{"compound": "RbK3N4F2", "space_group": "Cm", "system": "at 10 GPa", "method": "r2SCAN meta-GGA", "mean atomic volume [A^3/atom]": 15.2}
{"compound": "LiNbO3-type MgSnO3", "method": "DFT-LDA", "mean atomic volume [A^3/atom]": 10.9}